Simulation summary

Within r²SCAN, Mg_Ga in GaN is found to have a no. of unpaired e⁻ (charge 0) of 1 and a no. of unpaired e⁻ (charge -1) of 0.0.
the gas-phase ion-pair formation e⁻ + Si(nPr)Cl → SiCl⁻ + nPr⁺ (rearranged) + e⁻ was studied in r2SCAN-D4//ωB97X-D3(BJ) (remark: not checked against measurements), where its 0 K thermochemical threshold energy equals 8.58 eV.